Zr3Fe8Zn in R3m, no spin
functional: DFT-r2SCAN
remark: doubtful: it includes the strain energy of another functional's geometry
energy relative to the ferromagnetic start: 560.5 meV per Fe atom

FeGe2 in P4/mmm, spins alternating (001) planes
functional: AM05
remark: doubtful: it includes the strain energy of another functional's geometry
energy relative to the ferromagnetic start: -0.03 meV per Fe atom

Fe5Ge2 in C2/m, no spin
functional: RPA@PBEsol
remark: doubtful: it includes the strain energy of another functional's geometry
energy relative to the ferromagnetic start: 305.9 meV per Fe atom

ScFeAl2 in Cmcm, spins alternating (100) planes
functional: optPBE-vdW
remark: doubtful: it includes the strain energy of another functional's geometry
energy relative to the ferromagnetic start: 0.41 meV per Fe atom

Fe8Au in Immm, spins alternating (001) planes
functional: HSE03
remark: doubtful: it includes the strain energy of another functional's geometry
energy relative to the ferromagnetic start: 679.8 meV per Fe atom

BaLa2FeS5 in I4/mcm, no spin
functional: vdW-DF
remark: doubtful: it includes the strain energy of another functional's geometry
energy relative to the ferromagnetic start: 1336 meV per Fe atom

LaFe3Ge2 in P6_3/mmc, no spin
functional: DFT (LDA)
remark: doubtful: it includes the strain energy of another functional's geometry
energy relative to the ferromagnetic start: 64.01 meV per Fe atom

L12 FePd3 in Pm-3m, no spin
functional: DFT (LDA)
remark: doubtful: it includes the strain energy of another functional's geometry
energy relative to the ferromagnetic start: 884.0 meV per Fe atom

La2FePdGe4 in Amm2, no spin
functional: LDA (VWN)
remark: doubtful: it includes the strain energy of another functional's geometry
energy relative to the ferromagnetic start: -216.2 meV per Fe atom

Sr2FeAsO6 in I4/m, spins alternating (110) planes
functional: DFT-HSE06
remark: doubtful: it includes the strain energy of another functional's geometry
energy relative to the ferromagnetic start: -29.25 meV per Fe atom

Fe6AlGe in P-6m2, spins alternating (0001) planes
functional: DFT-HSE06
remark: doubtful: it includes the strain energy of another functional's geometry
energy relative to the ferromagnetic start: 348.0 meV per Fe atom

Pd3Fe7 in C2/m, spins alternating (010) planes
functional: r²SCAN+rVV10
remark: doubtful: it includes the strain energy of another functional's geometry
energy relative to the ferromagnetic start: 267.4 meV per Fe atom